First-principles data

r²SCAN gives (O2)_i in a-Ga2O3 (remark: a learned potential made the glass; not checked against measurements; only 4 of 8 sites gave a value; it may sooner change its charge at most sites; a lower hop is often missed; one hop doesn't show how mobile it is; the sites that gave a value needn't be typical) a site-to-site standard deviation of the lowest activation energy for a single O2 hop (sites beside voids, charge 0) of 0.67 eV.